Computed values

Ba2Pt2RhAuB4 in C222 was studied in DFT-r2SCAN, where its mean atomic volume equals 18.0 A^3/atom.